DFT results

According to RPBE on r²SCAN geometries, the recoil ejection of SiF(OH) from the surface of α-cristobalite SiO2(101) with 4.9 F per nm², further modified by adding HF (0.6 per nm²) (kick along the outward normal to the group SiF(OH) as a whole, which has 2 Si-O bonds to the surface and whose Si lies 1.47 Å below the highest atom, 1.63 nm² cell at 0 K) (remark: not checked against measurements) has an energy cost of removing a neutral SiF(OH) group with both fragment and surface held rigid of 9.50 eV.
At the optB88-vdW//rev-vdW-DF2 level, the dissociation step *CH3C(C)(O)O → *CH3C(O)O + *C on the (100) facet of Ir (remark: the same calculation in rev-vdW-DF2 missed its lab check) shows an intrinsic activation energy of the surface step, from the adsorbed reactant of 0.36 eV.
At the HSE level, Be in an interstitial position (Be_i) in B1 magnesium oxide (in the lowest form on its migration path) (remark: not checked against measurements) shows an isotropic elastic dipole in charge state +2 with the Fermi level at the VBM (positive for lattice expansion) of 11.5 eV.
According to r²SCAN+rVV10, a free-standing slab model of the anatase (I41/amd) TiO2 (101) surface containing 6 cation layers (2×1 cell, bare, doped with 1 Be for Ti and 1 O vacancy per 39 Å² cell, dopants in the middle layers) (remark: not checked against measurements; the k-mesh can miss a band edge) has a surface ionization potential on the side where the vacuum level lies higher of 7.81 eV, an ionization potential (IP) at the face with the lower vacuum level of 7.63 eV, an electron affinity referenced to the higher of the slab's two vacuum levels of 5.08 eV, an electron affinity of the surface with the lower vacuum level of 4.90 eV and a calculated energy gap (counting any surface states) of 2.73 eV.
According to PBE0-D3(BJ)//ωB97X-D3(BJ), the gas-phase dissociative electron attachment e⁻ + ScCl2(OtBu) → ScCl(OtBu)⁻ + Cl (remark: not checked against measurements) has a thermodynamic energy threshold E_thr at 0 K of 4.33 eV.
According to r²SCAN, a Zn atom (bonded to 4 O; 2.89 Å from the defect) at an O vacancy (charge 0; the missing O was bonded to 1 Ga and 2 Zn; nearest metals Ga at 1.5 Å, Zn at 1.6 Å, Zn at 1.8 Å, Zn at 2.9 Å and Zn at 3.8 Å) in amorphous Ga-Zn oxide (Ga:Zn = 1:1) (remark: such values missed their lab check; a learned potential made the glass) has a ⁶⁷Zn quadrupolar coupling constant C_Q of 26.9 MHz and an asymmetry parameter η of the electric field gradient tensor of 0.54.
At the r²SCAN on HSE06 geometries level, a N-on-O substitution paired with a Si-on-Hf substitution (N_O–Si_Hf) in ordered Hf0.5Zr0.5O2 [Pc] (polar orthorhombic phase, Hf and Zr in alternate (001) planes, charge +2, spin 1/2, on the O site with 2 Hf and 2 Zr at a mean 2.19 Å, about C1 symmetry, nucleus: N with 1 O at 1.36 Å, 1 Si at 1.81 Å and 1 Zr at 2.39 Å, part of the defect and with the most spin) shows a site spin magnetisation (Voronoi-cell integration) of 0.680 electrons.
At the r²SCAN on HSE06 geometries level, a F-on-O substitution paired with an Y-on-Zr substitution (F_O–Y_Zr) in monoclinic zirconia [P2_1/c] (charge -1, spin 1/2, on the O site with 3 Zr at a mean 2.09 Å, about C1 symmetry, nucleus: F with 2 Zr at 2.18 to 2.24 Å, 1 Y at 2.24 Å and 1 O at 2.51 Å, part of the defect, 2.18 Å from the atom with the most spin) shows a site spin magnetisation (Voronoi-cell integration) of 0.010 electrons.
At the r²SCAN+rVV10 level, a N-on-S substitution (N_S) in ordered GeSe0.75S0.25 [P-1] (an ordered alloy) shows a number of unpaired spins in charge state 0 of 1 and a number of unpaired spins in charge state -1 of 0.0.
According to HSE, Be on C's site next to O on C's site in C [Fd-3m] (in its lowest form at each charge) has a ΔEf (q = 0) at a hydrostatic volume change ΔV/V0 = -1.5% of 175 meV, a ΔEf (q = 0) at a hydrostatic volume change ΔV/V0 = +1.5% of -177 meV, a change in defect formation energy at -2% biaxial strain in the (001) plane, most favorable orientation, charge state 0 of 383 meV, a change in defect formation energy at +2% biaxial strain in the (001) plane, most favorable orientation, charge state 0 of -441 meV, a strain-induced shift in formation energy for the lowest-energy defect orientation, uniaxial stress along [110], -1% strain, q = 0 of 77 meV and a strain-induced shift in formation energy for the lowest-energy defect orientation, uniaxial stress along [110], +1% strain, q = 0 of -128 meV.
According to DD-r²SCAN, F on C's site next to Mg on Si's site in 4H-SiC [P63mc] (in its lowest form at each charge) (remark: its two charges lie on unlike sites or axes; not checked against measurements) has a (+/-) charge transition level above the VBM of 2.03 eV, a pressure coefficient of the (+1/-1) transition level relative to the valence band maximum of 4 meV/GPa and a ∂(E_CBM − ε(+1/-1))/∂P of -2 meV/GPa.
According to ωB97M-V/SMD//B3LYP-D4, the aqueous cleavage of the Si-O bond of Si(OH)3-OSi(OH)2F (a cluster model of SiO2) by HF (3 further explicit waters, etchant at 1 mol/L, associative path) (remark: this method missed its lab check) has an electronic energy of the post-reactive complex measured from the reactants at infinite separation of -70.7 kJ/mol.
According to rev-vdW-DF2, SiH3N(CH3)2 adsorbed on Si-terminated Mo3Si(110) precovered with 8.9 Si per nm² (1.35 nm² cell) (remark: this method missed its lab check on clean surfaces) has a surface binding energy of the adsorbate, Eb (negative if bound) of -0.94 eV.
At the DD-r²SCAN level, an Os-on-Ti substitution (Os_Ti) in rutile titanium dioxide [P4_2/mnm] (net spin 0 μB at charge +4 and 1 μB at charge +3) (remark: an unsure charge correction; depends on the cell's size) shows a (4+/3+) charge transition level above the VBM of 0.75 eV and a (4+/3+) charge transition level below the CBM of 2.73 eV.
According to ωB97M-V/C-PCM//B3LYP-D4, the aqueous Si-Si cleavage reaction between HF and the Si(OH)3-Si(SiH3)3 cluster model of silicon (3 further explicit waters, etchant at 1 mol/L, associative path) (remark: this method missed its lab check) has a complexation free energy at 25 °C (reactant complex minus separated reactants) of 21.9 kJ/mol, a first transition-state free energy referenced to the reactants at infinite separation (silicon–fluorine bond formation, 25 °C) of 62.8 kJ/mol, a Gibbs energy change from the separated reactants to the first intermediate (adduct) at 25 °C of 51.5 kJ/mol, a Gibbs free energy of TS2 (Si–Si bond cleavage) relative to the separated reactants at 25 °C of 62.9 kJ/mol, a free energy of intermediate 2, with the bond cleaved and a new group on the centre, relative to the isolated reactants at 25 °C of 44.2 kJ/mol and a relative free energy of the product complex (PC) at 25 °C, with the sum of the isolated reactants set to zero of -94.1 kJ/mol.
At the rev-vdW-DF2 level, the HfSSe/SnS2 heterobilayer (HfSSe on top, ordered Se-Hf-S from the bottom) under interlayer sliding from AbC AcB to AbC BaC stacking (sites lettered from the bottom, anions in capitals, strained to a common lattice) (remark: not checked against measurements) shows a lattice parameter a of 3.675 Å, a change in the electrostatic potential step (top vacuum minus bottom vacuum) of -137.1 mV and a switchable 2D polarization (half the absolute change in out-of-plane dipole moment per unit area) of 0.607 pC/m.
According to PBEsol on rescaled r²SCAN geometries, a freestanding 1.17 nm thick membrane with (110) surface orientation, made of Nb (niobium) [Im-3m] (5 atomic layers, with 6.4 F atoms/nm² adsorbed in an ordered layer on the top face, 300 K, current along [001]) (remark: not checked against measurements) has a width-normalised Sharvin conductance GSh/W of 21.3 G₀/nm, a ballistic conductance per unit cross-sectional area of 1.42 ×10¹⁵ S/m², a ratio of ballistic conductance per cross-sectional area to that of the bulk of 0.720, a ratio of electrical conductivity to that of the bulk for a common constant relaxation time of 0.594 and a ballistic conductance relative to the clean film along the same crystal direction of 0.850.
According to DD-PBE0 on HSE06 geometries, a C-on-O substitution paired with a La-on-Hf substitution (C_O–La_Hf) in ferroelectric orthorhombic hafnium oxide (charge 0, spin 1/2, on the O site with 4 Hf at a mean 2.18 Å, about C1 symmetry, nucleus: Hf with 6 O at 1.99 to 2.30 Å and 1 C at 2.17 Å, 2.17 Å from the atom with the most spin) (remark: the electron may be partly the host's own; the isotropic part lacks core polarization) has a ¹⁷⁷Hf Fermi contact hyperfine interaction of 5.77 MHz and a dipolar ¹⁷⁷Hf hyperfine coupling constant T (A∥ = a_iso + 2T) of 2.44 MHz.
At the r²SCAN with HSE06 band edges level, Si in an interstitial position (Si_i) in ordered Ga0.25Al0.75P [P-43m] (an ordered alloy) (remark: a lower state may be missing; a charge may not be stable; a further charge may be stable) shows a lowest stable net charge of -1 e.
According to r²SCAN with semicore states, an O atom (bonded to 1 In and 2 Ga at 1.87 to 2.37 Å) in amorphous In-Ga-O with In:Ga = 2:1 (defect-free, quenched sample 5) (remark: such values missed their lab check; a learned potential made the glass) has a C_Q(¹⁷O) of 5.94 MHz.
According to r²SCAN, Be on Al's site next to Si on Al's site in zinc-blende AlAs [F-43m] (charge 0, Cs symmetry, atom: the defect's Si, with 4 As as neighbours) has an Einstein wavenumber ν̃_E in the stiffest direction with the remaining atoms held fixed of 345 1/cm, a single-atom vibrational frequency along the axis of intermediate stiffness with all other atoms frozen of 339 1/cm and an Einstein wavenumber along the softest principal axis (all other atoms fixed) of 336 1/cm.
At the r²SCAN+rVV10 level, the GaN(10-10)-supported Fe_5 cluster (bare support) (lowest heaped or upright form) shows a smallest Fe-Fe separation within the cluster of 2.30 Å, a distance to the nearest surface N atom of 1.91 Å, an overall charge state of the cluster from Bader charge analysis of 1.56 e, a μ_spin(cluster), Hirshfeld of 16.2 μ_B and an energy to detach the cluster from the support with its shape held frozen (positive if bound) of 8.59 eV.
At the ωB97M-V/SMD//B3LYP-D4 with 12 explicit outer waters level, aqueous-phase [Ag(C2H3O2)(OH)]− (linear, singlet, ligand bound by 1 carboxyl O; ligand, in any protonation state: acetate) shows a total outer-water charge (IAO) of -0.45 e.
At the r²SCAN level, cleavage on the (0001) plane of GeTe [R3m] (polar rhombohedral structure, cut between atomic planes 2.24 Å apart, with Ge outermost on one side and Te on the other) (remark: not checked against measurements) shows an ideal cleavage strength (rigid separation) of 2.63 GPa and an opening displacement at peak traction of 0.6 Å.
At the harmonic transition-state theory on rev-vdW-DF2 level, the reaction AlH2* + CuCl* → AlH2Cl* + Cu* on Al/Cu-terminated η2-CuAl(001) (axes b < c < a) (remark: this method missed its lab check on barriers; the saddle is only one stage's, and another may be higher; DFT didn't follow the whole path) shows a log₁₀(k1/s⁻¹), forward step, per site with θ = 1 for each adsorbed reactant, T = 200 °C of 9.1, a log₁₀(k1/s⁻¹), forward step, per site with θ = 1 for each adsorbed reactant, T = 300 °C of 9.7, a log₁₀(k1/s⁻¹), forward step, per site with θ = 1 for each adsorbed reactant, T = 400 °C of 10.1 and a lg(k_rev/s⁻¹) at 300 °C, site-normalised, unit coverages of 11.3.
According to r²SCAN, a C-on-O substitution paired with a Ga-on-Al substitution (C_O–Ga_Al) in alpha-alumina [R-3c] (charge 0, C1 symmetry, local vibrational mode: the only one) (remark: its lab check passed, but had no case like this; may lie within the host's longitudinal optical band) has a vibrational frequency in the harmonic approximation of 912 1/cm and a harmonic vibrational wavenumber after ¹²C → ¹³C isotopic substitution of the defect's C of 886 1/cm.
At the HSE06 on r²SCAN geometries level, an O atom (bonded to 3 Ga; 2.92 Å from the defect) at an O vacancy with one H 3.3 Å away (charge -1; as H on metal; the missing O was bonded to 2 Ga and 1 Zn; the metals nearest to the vacant site are In at 1.5 Å, Ga at 1.8 Å, Zn at 2.1 Å, In at 3.2 Å and Ga at 3.3 Å) in amorphous phase of In-Ga-Zn-O with 1:2:1 cation stoichiometry (remark: such values missed their lab check; a learned potential made the glass; metals trap two of the electrons, and in HSE06 such forms are almost never as stable as charge +1) shows a C_Q(¹⁷O) of 6.48 MHz.
According to RPBE//rev-vdW-DF2, the reaction Ru(CH2CHCHCH2)(PhEt)* → Ru(CH2CHCCH2)(PhEt)* + H* on Ru(10-15) precovered with 5.9 CO per nm² (1.69 nm² cell, PhEt: ethylbenzene) (remark: an adsorbed state may be short-lived) has an intrinsic activation energy of the surface step, from the adsorbed reactant of 0.78 eV.
According to PBEsol on HSE06 geometries, a Ca-on-Al substitution paired with a Li-on-Al substitution (Ca_Al–Li_Al) in wurtzite aluminum nitride [P6_3mc] (charge 0, spin 1/2, about C1 symmetry, nucleus: Ca with 5 N at 2.21 to 2.89 Å, part of the defect, 2.48 Å from the atom with the most spin) (remark: the isotropic part lacks core polarization) has an isotropic hyperfine coupling constant a_iso of ⁴³Ca of -4.14 MHz and an anisotropic ⁴³Ca hyperfine constant b (A∥ = a + 2b) of -1.65 MHz.
At the transition-state theory on PBEsol level, a single Si adatom on W(211) (remark: the same calculation in r2SCAN+rVV10 missed its lab check on barriers; the prefactor is assumed, and may be tenfold off) shows an exchange rate per path with a surface atom at 25 °C of 6.2e-27 s⁻¹, an exchange rate per path with a surface atom at 100 °C of 4.1e-19 s⁻¹, an exchange rate per path with a surface atom at 250 °C of 3.3e-10 s⁻¹ and an exchange rate per path with a surface atom at 400 °C of 2.9e-05 s⁻¹.
At the HSE06 ΔSCF level, an added F atom (bonded to 2 Hf at 2.06 to 2.26 Å with an angle of 119°; 2.7 Å into the amorphous HfO2 from the interface) at an O vacancy with added 2 F (charge +2; 0.9 Å into the amorphous HfO2 from the interface) in a stack of amorphous HfO2 on amorphous InGaZnO4 (remark: atoms' shifts narrowly missed their lab check; one small model of the interface; includes a wider rearrangement of the stack; atoms move off their sites) shows a core-level F 1s binding energy (on a scale that puts the mean O 1s line of the amorphous HfO2 at 531 eV, calibrated to one measured line of each element) of 686.17 eV.
At the rev-vdW-DF2//r²SCAN+rVV10 level, the removal of one surface atom as NH3(g) on (0001) face of β-Si3N4 (6.0 OH + 6.0 NH per nm²) after adsorption of 5.3 HCl per nm² (1.50 nm² cell) (remark: not checked against measurements; a rebuilt layer, which a real surface needn't reach; an upper bound; the starting surface has a lower form) shows a ΔE_removal at the most favorable site found, with any ligands drawn from the surface of 1.92 eV.